Crystal; Symmetry; Case; Functional; Energy of substitution [eV]
tetragonal ordered Hf0.5Zr0.5GeO4; I-4; Ga_Ge defect (site 2 of 2), 1 in 4; PBEsol; 1.6